Computed values

## interstitial H atom close to the interface of amorphous HfO2 with single-layer WS2, 5.6 Å into the amorphous HfO2 from interface 2, bonded to 1 O at charge +1, bonded to 3 Hf at charge -1
TASK results
remark: one site in one model; one charge is only metastable; the H stays a proton, with its electrons on the stack's own atoms; its depth differs with its charge; the same calculation in HSE06 missed its lab check
trap energy above the valence band of 1L WS2, +1/0 transition: 4.70 eV

## amorphous Ga-Zn oxide (Ga:Zn = 2:1), Zn atom (bonded to 4 O; 2.34 Å from the defect) at interstitial H (charge -1; as a hydroxyl; nearest metals Zn at 2.3 Å, Ga at 2.4 Å, Ga at 2.5 Å, Ga at 2.7 Å and Ga at 2.8 Å)
LAK on r2SCAN geometries results
remark: such values missed their lab check; a learned potential made the glass; metals trap two of the electrons; includes a lasting rearrangement of the glass
C_Q(⁶⁷Zn): -16.8 MHz

## O-atom transfer RhH(CO)3(g) + N2O(g) → RhH(O)(CO)3(g) + N2(g)
transition-state theory with Eckart tunneling on ωB97M-V//ωB97X-D3(BJ) results
remark: this method missed its lab check on rates; part of the path wasn't followed, so the barrier may be higher; a far lower saddle may exist
log10(k_∞/k_coll) at 100 °C: -30.1
log10(k_∞/k_coll) at 200 °C: -24.4
log10(k_∞/k_coll) at 300 °C: -20.7
log10(k_∞/k_coll) at 400 °C: -18.1

## amorphous mixed oxide of indium, gallium and zinc in the atomic proportions 5:1:6, Zn atom (bonded to 4 O; 2.13 Å from the defect) at an O vacancy (charge +2; the missing O was bonded to 2 In and 2 Zn; nearest metals Zn at 2.1 Å, In at 2.2 Å, In at 2.3 Å, Zn at 2.4 Å and Zn at 3.2 Å)
LAK on r2SCAN geometries results
remark: such values missed their lab check; a learned potential made the glass
C_Q(⁶⁷Zn): -18.6 MHz

## monoclinic zirconia (space group No. 14), complex formed by a silicon substitutional on zirconium and a tantalum substitutional on zirconium (Si_Zr–Ta_Zr), charge 0, spin 1/2, about C1 symmetry
DD-PBE0 on HSE06 geometries results
remark: this charge is never the stable one
integrated spin density summed over all O sites: 0.34 electrons
integrated spin density summed over all Si sites: 0.60 electrons
integrated spin density summed over all Ta sites: 0.01 electrons
integrated spin density summed over all Zr sites: 0.05 electrons

## Si(111), with one OH on each top Si atom, reaction O-H* + InMe3 → O-InMe2* + CH4 (first ligand exchange), 1.15 nm² cell
HSE06-D3(BJ)//r2SCAN+rVV10 results
remark: its k-points omit Γ, so the gap may be too wide
theoretical energy gap of the unreacted thin slab including surface states: 1.74 eV
highest occupied level of the slab relative to the vacuum level before the reaction: -4.91 eV
energy of the slab's lowest unoccupied state relative to the vacuum level before reaction: -3.17 eV
theoretical thin-slab band gap including surface states at the transition state: 1.73 eV
theoretical HOMO–LUMO gap of the thin slab after reaction (including surface states, any gaseous by-product removed): 1.72 eV
vacuum-referenced highest occupied level of the reacted slab once any volatile product has desorbed: -4.82 eV

## rhombohedral indium gallium zinc oxide (space group No. 160), gadolinium substitutional on gallium (Gd_Ga), ordered model, neutral, averaged over directions
PBEsol (partly with r2SCAN force constants) + T-matrix and Boltzmann transport results
remark: the same calculation in r2SCAN missed its lab check; the real, disordered material conducts heat much less well
defect density threshold for 10% suppression of κ_ph at T = 300 K: 3.6e+19 cm^-3
defect density threshold for 50% suppression of κ_ph at T = 300 K: 9.6e+20 cm^-3

## low-cristobalite SiO2(101) (single-silanol coverage: 4.9 nm⁻²), band of the Hf-O stretch of OH bonded to Hf (mixed with the motion of the slab's own bonds; the highest in wavenumber of 3 such; one mode per cell) at the reacting site before the step Hf-O-H* + TiCl4 → Hf-O-TiCl3* + HCl (earlier: HfCl4 binds at O-H and loses Cl as HCl, then H2O replaces the grafted group's Cl with OH, releasing HCl (three times)), 1.6 nm² cell
rev-vdW-DF2 results
remark: not checked against measurements; less sure, as it couples to atoms that were held
per-cell infrared absorption intensity for light polarized normal to the surface: 36 km/mol

## AlH3(N(CH3)3) adsorbed on Al-terminated θ-CuAl2(001) precovered with 2.2 hfac per nm², 1.83 nm² cell, hfac: hexafluoroacetylacetonate
RPBE//rev-vdW-DF2 results
remark: the same calculation in rev-vdW-DF2 missed its lab check on clean surfaces; the surface itself rearranges; the layer rearranges into a lower form than its reference; the layer has a lower arrangement that the search missed; the search may have missed a lower arrangement of the layer; the clean surface's cell may differ in width
shift in adsorption energy vs. the clean surface (positive if weaker): 0.67 eV

## amorphous mixed oxide of indium, gallium and zinc in the atomic proportions 2:3:1, Zn atom (bonded to 5 O; 3.92 Å from the defect) at an O vacancy with one H 6.0 Å away (charge -1; as H on metal; the missing O was bonded to 1 In and 2 Ga; the metals nearest to the vacant site are In at 2.0 Å, Zn at 2.3 Å, Ga at 2.5 Å, Ga at 3.0 Å and In at 3.1 Å)
LAK on r2SCAN geometries results
remark: such values missed their lab check; a learned potential made the glass; it may ionize in a larger cell; metals trap two of the electrons, and in HSE06 such forms are almost never as stable as charge +1; the sign means little, as η is near 1
C_Q(⁶⁷Zn): -24.9 MHz

## tetragonal zirconium silicate (space group No. 141), complex formed by a nitrogen substitutional on oxygen and a phosphorus substitutional on silicon (N_O–P_Si), charge -2, Cs symmetry
PBEsol at r2SCAN's lattice results
P–N bond length at the defect: 1.577 angstrom

## bixbyite-structure In2O3(111) after fluorination, 10.1 F·nm⁻², etch step *InF3 + *O + HF(g) + HF(g) → *InF3-F + *O-H + HF(g) (HF splitting its H-F bond over InF3 and O, with a second HF as the proton's relay), at a site with one In that starts bonded to O at 2.09, O at 2.17, O at 2.29, F at 2.11, F at 2.16 and F at 2.24 Å, 1.78 nm² cell
HSE06-D3(BJ)//r2SCAN+rVV10 results
remark: not checked against measurements; a surface atom is also pulled from its site; the surface has many forms, and lower ones may exist
relative energy of the separated products (separated reactants = 0): -0.26 eV
reaction energy from separated reactants to adsorbed products: -0.56 eV
desorption energy E_des of the volatile product: 0.31 eV